When ScSbSe in P4/nmm, no. 129 (ε_[001] = +1.5%, uniaxial) is calculated with LDA, the calculated E$_g$ is 0.00 eV.
We ran HISS on SrNi$_3$Si$_2$ in P6/mmm, no. 191 and found that its calculated E$_g$ is 0.00 eV.